Compound, Symmetry, Case, Theory, Remark, Defect formation energy [eV]
triclinic Hg₂Zn₄S₃Se₃, "P1, #1", "neutral Zn vacancy defect (VZn) (site 1 of 4), 24-atom cell, from the pure elements", DFT-HSE06, doubtful: it includes the strain energy of another functional's geometry, 4.40
tetragonal Hf₂Co₂Pt₂ZnAl, "P4̄m2, #115", "neutral Co vacancy defect (VCo), 32-atom cell, from the pure elements", DFT-r2SCAN, -, 0.28
triclinic Ag₃MnP₂O₈, "P1̄, #2", "neutral O vacancy defect (VO) (site 1 of 4), 42-atom cell, from the pure elements", DFT-PBEsol, -, 3.98
hexagonal Mg₂Ni₃In₃ intermetallic, "P6₃/mcm, #193", "neutral Ni-on-Mg antisite defect (NiMg), 32-atom cell, from the pure elements", DFT-PBEsol, -, 0.46